Calculated properties

S6Sb8Se5Te [Pm] by MACE-MPA-0+D3(BJ) (machine-learned potential) => bulk modulus 28 GPa
Ag2As2S3Se3 [Cm] by PET-OMat-S (machine-learned potential) => bulk modulus 17 GPa
CdMg3O4 [Pm] by DFT (PBEsol) => bulk modulus 116 GPa
B3GaSb4 [P-43m] by MACE-MPA-0 (machine-learned potential) => bulk modulus 88 GPa
Hf3ZrCN3 [Amm2] by PET-OMAD-S (machine-learned potential) => bulk modulus 249 GPa
CdIn4O8Zn [F-43m] by SevenNet-l3i5 (machine-learned potential) => bulk modulus 137 GPa
AgGeNaS3 [P2_1] by MACE-MPA-0 (machine-learned potential) => bulk modulus 35 GPa
Cl2CsI2K3 [I4/mmm] by DFT (PBEsol) => bulk modulus 13 GPa
MnNb2 [P-3m1] by DFT (PBE) => bulk modulus 191 GPa
Cu2WS2Se2 [Fmm2] by PBE+D3(BJ) => bulk modulus 32 GPa
GaGeLi [F-43m] by vdW-DF-C09 => bulk modulus 54 GPa
fcc Ir [Fm-3m] by PW91 => bulk modulus 339 GPa; vs experiment: bulk modulus = 373 GPa (fcc, 298 K, from single-crystal elastic constants)
rock-salt CdSe by DFT (PBEsol) => bulk modulus 73 GPa; vs experiment: bulk modulus = 74 GPa (6-coordinate, high-pressure phase)
Cs2HI [P4/mbm] by BLYP => bulk modulus 10 GPa
Mo2S8VW [Pmm2] by GFN1-xTB (tight binding) (remark: doubtful: it relaxed to a cell whose proportions differ from the given one's by over 8%) => bulk modulus 51 GPa
GeHfN8Si4 [R3m] by GFN1-xTB (tight binding) => bulk modulus 203 GPa
Ga4AsP3 [P-43m] by GFN1-xTB (tight binding) => bulk modulus 66 GPa
zinc-blende SiGe [F-43m] by DFT (PBE) => bulk modulus 75 GPa
Al4N3P [P-43m] by DFT (PBE) => bulk modulus 143 GPa
IrNiSi2 [Pmn2_1] by PET-OMat-S (machine-learned potential) => bulk modulus 186 GPa
Br4Ca4Si [P-43m] by PET-OMAD-S (machine-learned potential) => bulk modulus 28 GPa
Al4AsSb3 [P-43m] by r2SCAN meta-GGA => bulk modulus 60 GPa
CdPt2Sn [P-6m2] by DFT (PBE) => bulk modulus 114 GPa
C3Nb2Ta [P-3m1] by DFT (PBEsol) => bulk modulus 326 GPa
LaO8Si2Ta [I-4m2] by SevenNet-0 (machine-learned potential) => bulk modulus 182 GPa
FH2La4N3 [P2/m] by PET-MAD-S 1.6 (machine-learned potential) => bulk modulus 78 GPa
Ag3Li4NaSe4 [P-43m] by DFT (PBE) => bulk modulus 41 GPa
Ba4ClI7 [Pm] by PET-OMAD-S (machine-learned potential) => bulk modulus 21 GPa
AlAs2In2P [Cm] by DFT (PBE) => bulk modulus 58 GPa
cubic CdS [F-43m] by PET-OMat-S (machine-learned potential) => bulk modulus 54 GPa; vs experiment: CdS (wurtzite, P63mc): bulk modulus = 62 GPa (298 K)
Al4GaPSb4 [R3m] by MACE-MPA-0+D3(BJ) (machine-learned potential) => bulk modulus 64 GPa
Al2Ga2PAs2Sb [Cm] by GFN1-xTB (tight binding) => bulk modulus 64 GPa